DFT results

Task: estimate the hybrid DFT (HSE06) result for MgSi5 in #187.
Answer: lowest optical phonon at the zone centre (negative if imaginary) -58.56 cm⁻¹

Task: estimate the DFT (PBEsol) result for HfPt5 in #65.
Answer: elastic Debye temperature 290.7 K

Task: estimate the GFN1-xTB (tight binding) result for Ge11C5 in #156 (remark: without LO-TO splitting).
Answer: highest zone-center phonon 1416 cm-1

Task: estimate the SevenNet-l3i5+D3(BJ) (machine-learned potential) result for KSnFI2 in #11 (+1.5% equibiaxial strain in (001)) (remark: doubtful: it relaxed to a cell whose proportions differ from the given one's by over 8%).
Answer: lowest optical phonon at the zone centre (negative if imaginary) 34.86 cm⁻¹

Task: estimate the DFT (r2SCAN) result for MgCdHgZnSe4 in #6.
Answer: electron effective mass 0.11 m_e

Task: estimate the DFT (PBEsol) result for BaPtZn2 in #166.
Answer: density of states within about 0.2 eV of the Fermi level 0.547 states/eV per atom, mean Fermi velocity 5.083 10⁵ m/s, shear modulus (Hill average) 18.13 GPa, Young's modulus (Hill average) 49.55 GPa, elastic constant C11 132.8 GPa and elastic constant C12 67.15 GPa

Task: estimate the HISS result for Mg6Cu2AuBi3 in #71.
Answer: calculated band gap 0.00 eV

Task: estimate the BLYP result for ordered Mg0.5Zn0.5O in #115 (-1% [001] uniaxial strain).
Answer: volume 12.7 Å³/atom

Task: estimate the hybrid DFT (HSE06) result for SrPtP in #187.
Answer: density of states within about 0.2 eV of the Fermi level 0.368 states/eV per atom and mean Fermi velocity 7.325 10⁵ m/s

Task: estimate the r2SCAN+SOC result for PtPdAgSi in P4mm.
Answer: density of states within about 0.2 eV of the Fermi level 0.263 states/eV per atom and mean Fermi velocity 7.552 10⁵ m/s

Task: estimate the DFT (PBEsol) result for Na2POF5 in #44.
Answer: lowest optical phonon at the zone centre (negative if imaginary) -67.21 cm⁻¹, mean electronic relative permittivity 1.806 and long-wavelength refractive index (mean over directions) 1.344

Q: What does DFT (r2SCAN) give for LiAgCaPbBr6 in #146?
A: The electron effective mass is 0.97 m_e.

Task: estimate the r2SCAN+rVV10 result for ZrPt2S4Se2 in #8.
Answer: formation energy -0.88 eV/atom

Task: estimate the EAM (force field) result for CoPtCu in #129.
Answer: shear modulus (Hill average) 51.83 GPa, Young's modulus (Hill average) 141.5 GPa, elastic constant C11 260.9 GPa, elastic constant C12 119.7 GPa, elastic constant C13 158.2 GPa and elastic constant C33 185.7 GPa

Task: estimate the hybrid DFT (HSE06) result for ScPt2Zn3 in #191 (+1% equibiaxial strain in (0001)).
Answer: calculated band gap 0.00 eV

Q: What does hybrid DFT (HSE06) give for ordered Ge0.9Si0.1 in #82?
A: The electron effective mass is 0.13 m_e.

Task: estimate the DFT (r2SCAN) result for Ca4MgSe5 in #166.
Answer: electron effective mass 0.44 m_e

Q: What does PET-OMat-S (machine-learned potential) give for SrCoO6I in #149?
A: The lowest optical phonon at the zone centre (negative if imaginary) is 114.1 cm⁻¹.

Q: What does AM05 give for Cd2HgSe2Te in #8?
A: The calculated band gap is 0.00 eV.

Task: estimate the DFT (r2SCAN) result for MnMo4 in R-3m (remark: not the ground state).
Answer: magnetic moment 0.59 μB/atom

Task: estimate the AM05 result for GaSb4As5 in Cm.
Answer: electron effective mass 0.39 m_e

Q: What does DFT (PBEsol) give for InGaAl4N3P3 in #8 ([100] axis strained by +3%, remaining dimensions unchanged) (remark: without LO-TO splitting)?
A: The highest zone-center phonon is 668 cm-1.

Q: What does HSE12s give for Ba2CaScSb2 in #115 (remark: doubtful: the average over energy may be far from the value at the Fermi level itself, and can even change the other way)?
A: The density of states within about 0.4 eV of the Fermi level is 0.992 states/eV per atom.

Task: estimate the SevenNet-0 (machine-learned potential) result for Pd3CuAg2 in #164.
Answer: formation energy -0.03 eV/atom

Task: estimate the hybrid DFT (HSE06) result for LuCoZn in #74.
Answer: formation energy 0.00 eV/atom

Q: What does hybrid DFT (HSE06) give for AgCu5 in #123 (-0.75% [110] uniaxial strain)?
A: The lowest optical phonon at the zone centre (negative if imaginary) is 71.08 cm⁻¹.

Task: estimate the DFT (PBEsol) result for TiNbZn2 in P4/mmm (-1% uniaxial strain along [100]) (remark: without LO-TO splitting).
Answer: highest zone-center phonon 294 cm-1

Q: What does DFT (PBEsol) give for Sr2CaB2O6 in C2/m?
A: The elastic Debye temperature is 459.6 K.

Task: estimate the DFT (PBEsol) result for K4GaBr5 in #79.
Answer: formation energy -1.59 eV/atom

Task: estimate the DFT (r2SCAN) result for Mg2Ni3As in #166.
Answer: resistivity from phonons at 300 K (in the basal plane) 24.83 μΩ cm, resistivity from phonons at 300 K (along c) 7.633 μΩ cm, electron-phonon coupling constant λ 0.285 and electrons' mean free path at 300 K 8.323 nm

Q: What does DFT (r2SCAN) give for Ba2CaMgZn2Se6 in #12?
A: The volume is 26.5 Å³/atom.

Q: What does hybrid DFT (HSE06) give for Ag2In in Cmcm (+0.75% biaxial strain in the (001) plane)?
A: The density of states within about 0.2 eV of the Fermi level is 0.243 states/eV per atom, the energy relative to the unstrained cell is 0.726 meV/atom and the mean in-plane stress, positive in tension is 0.829 GPa.